Computed values

CoCO3 (R-3c); PBEsol (remark: not the ground state); largest spin moment on one atom 2.584 μB